Ba2SnBi2 (Cmc21), (100) surface, 9.4 Å film
functional: r2SCAN+rVV10
E_surf: 0.60 J m⁻²

AlCu₂GaSeTe₃ (Cm)
functional: MACE-MPA-0 (machine-learned potential)
K0: 47 GPa

Ag₃Al₃Cu₂ (R3m), (11-20) facet, 7.1 Å film
functional: HSE12s
calculated band-gap energy: 0.00 eV

MgCdTe2 (Pmc21), (110) surface, 4.0 Å film
functional: DFT (r2SCAN)
E_surf: 0.26 J m⁻²

IrRhSc₃Sn (I4/mmm)
functional: DFT-PBEsol
atomic volume: 18.2 Å³ per atom

S₃Ti, isolated sheet
functional: TASK
valence band maximum below the vacuum level: 5.50 eV

Ga₄ScTi₂ (I4/mmm), (101) facet, 12.5 Å film
functional: hybrid DFT (HSE06)
density of states N(E) averaged over approximately EF ± 0.2 eV: 0.593 states/eV per atom

CsF₃Sn (Pnma), (010) facet, 6.8 Å film
functional: DFT (LDA)
valence band maximum below the vacuum level: 4.74 eV